DFT results

initially bare Si(100), with buckled dimers (p(2×2)), then modified (added F: 5.1 per nm²), recoil ejection of F from the surface, kick along the outward normal to the F atom, which has 1 F-Si bond to the surface and is outermost, 1.18 nm² cell at 0 K, one trajectory after a recoil of 6.887 eV / r2SCAN molecular dynamics / force pulling the F atom back toward the surface at 6.74 fs 4.13 eV/Å / force pulling the F atom back toward the surface at 14.88 fs 3.14 eV/Å / force pulling the F atom back toward the surface at 25.3 fs 1.96 eV/Å / force pulling the F atom back toward the surface at 36.26 fs 1.13 eV/Å / force pulling the F atom back toward the surface at 52.2 fs 0.43 eV/Å
TiN (100) (bare starting surface, added fluorine coverage 5.6 nm⁻²), recoil ejection of F from the surface, single recoil event of 6.625 eV, outermost F knocked outward at 0° to the surface normal, 1 F-Ti bond to the substrate, 0.71 nm² supercell at 0 K / r2SCAN molecular dynamics (remark: the fragment may still share charge with the slab where its flight was stopped) / force pulling the F atom back toward the surface at 6.85 fs 3.60 eV/Å / force pulling the F atom back toward the surface at 14.96 fs 2.66 eV/Å / force pulling the F atom back toward the surface at 23.1 fs 1.90 eV/Å / force pulling the F atom back toward the surface at 34.72 fs 0.80 eV/Å / force pulling the F atom back toward the surface at 47.89 fs 0.37 eV/Å
rearranged form of amorphous SiO2 with F, recoil ejection of F from the surface, single recoil event of 8.741 eV, outermost F knocked outward at 0° to the surface normal, 1 F-Si bond to the substrate, 1.45 nm² supercell at 0 K / r2SCAN molecular dynamics (remark: a learned potential made the glass) / force pulling the F atom back toward the surface at 5.93 fs 4.86 eV/Å / force pulling the F atom back toward the surface at 12.92 fs 4.23 eV/Å / force pulling the F atom back toward the surface at 21.68 fs 2.85 eV/Å / force pulling the F atom back toward the surface at 32.79 fs 1.42 eV/Å / force pulling the F atom back toward the surface at 46.16 fs 0.66 eV/Å / force pulling the F atom back toward the surface at 61.28 fs 0.33 eV/Å